| Formula | Symmetry | Theory | Cell volume per atom [Å³/atom] |
|---|---|---|---|
| 3R-MoSe$_2$ | R3m | PBE+D3(BJ) | 19.7 |